HSE06 gives the Ir1 Pt1 Sc2(110) surface (P4/mmm, No. 123) (9.1 Å thick film) (remark: doubtful: it includes the strain energy of another functional's geometry) a surface energy of 1.57 J/m².
LDA predicts that the Al5 As2 P3(100) surface (C2, No. 5) (4.4 Å thick film) (remark: doubtful: it includes the strain energy of another functional's geometry) has a surface energy of 1.31 J/m².
PBEsol predicts that S replacing P (next to 3 B) in B1 In1 P2 (R3m, No. 160) (dopant: S, 6.25%) (remark: doubtful: the cells may differ in a second way, such as a distortion that only some of them made, so their differences needn't come from the stated change) has a density of states within about 0.4 eV of the Fermi level of 0.145 states/eV per atom.
HISS predicts that a neutral Hf-on-Rh antisite defect in Ti2Ni-type Hf2Rh (24-atom supercell) has a density of states within about 0.4 eV of the Fermi level of 0.586 states/eV per atom.